Computed values

| Formula | Symmetry | System | Method | Remark | Surface energy per unit area [J m⁻²] |
|---|---|---|---|---|---|
| monoclinic K2PbSSe (010) | P21/m, no. 11 | 4.3 Å slab | r²SCAN | - | 0.19 |
| orthorhombic VPtB (001) | Cmcm, no. 63 | 10.2 Å slab | SevenNet-0 (machine-learned potential) | - | 2.46 |
| PdAg2GaF6 | P-1 | (110) surface, 9.7 Å film | LDA | doubtful: it includes the strain energy of another functional's geometry | 0.82 |
| monoclinic Mn2Fe3Pd (010) | C2/m, no. 12 | 7.0 Å slab | HSE06 | doubtful: it includes the strain energy of another functional's geometry | 0.87 |
| hexagonal Au3Ag (0001) | P63/mmc, no. 194 | 9.6 Å slab | WC | doubtful: it includes the strain energy of another functional's geometry | 0.97 |
| SrAuCuGe2 | I-4m2 | (100) surface, 8.7 Å film | r²SCAN | - | 0.93 |
| trigonal Sc3Zn2Ga (11-20) | P-3m1, no. 164 | 9.3 Å slab | PET-MAD-S 1.6 (machine-learned potential) | - | 1.41 |
| hexagonal Mg3Y3Rh2Zn (10-10) | P-62m, no. 189 | 19.2 Å slab | PET-OMAD-S (machine-learned potential) | - | 1.13 |
| tetragonal MoPd8 (110) | I4/mmm, no. 139 | 17.4 Å slab | r²SCAN | - | 1.58 |
| tetragonal indium arsenate (110) | I41/amd, no. 141 | 9.7 Å slab | PBEsol | - | 0.66 |
| tetragonal TiNi2Cu (110) | P4/mmm, no. 123 | 10.7 Å slab | PBEsol | - | 1.92 |
| Sr5N2S2 | C2/m | (110) surface, 13.4 Å film | HSE06 | - | 0.64 |
| tetragonal Mo8Ru (110) | I4/mmm, no. 139 | 19.8 Å slab | PET-OMAD-S (machine-learned potential) | - | 3.05 |
| Mg3MoN3 | Cmcm | (001) surface, 4.4 Å film | PBEsol | - | 0.98 |
| orthorhombic TiTaAl4 (010) | Cmcm, no. 63 | 12.2 Å slab | r2SCAN+SOC | - | 1.87 |
| tetragonal Co2CuAl3 (110) | P4/mmm, no. 123 | 6.0 Å slab | r²SCAN | - | 1.89 |
| rhombohedral Mg4Pt2Ag (10-11) | R-3m, no. 166 | 11.5 Å slab | LDA | doubtful: it includes the strain energy of another functional's geometry | 1.51 |
| cubic TaGe (001) | P213, no. 198 | 12.7 Å slab | HSE06 | doubtful: it includes the strain energy of another functional's geometry | 2.11 |
| rhombohedral Ta6Nb (10-11) | R-3, no. 148 | 8.2 Å slab | PBEsol | - | 2.88 |
| orthorhombic SrNiAl2 (001) | Cmcm, no. 63 | 10.7 Å slab | r2SCAN+rVV10 | - | 1.39 |
| trigonal YSc2S3 (10-10) | P-3m1, no. 164 | 6.4 Å slab | r²SCAN | - | 1.25 |
| TiRh3 | Pm-3m | (111) surface, 13.2 Å film | HSE06 | doubtful: it includes the strain energy of another functional's geometry | 2.33 |
| tetragonal Fe8Pt (100) | I4/mmm, no. 139 | 17.1 Å slab | vdW-DF2 | doubtful: it includes the strain energy of another functional's geometry | 1.78 |
| CrAl12 | Im-3 | (001) surface, 3.7 Å film | PBEsol | - | 1.33 |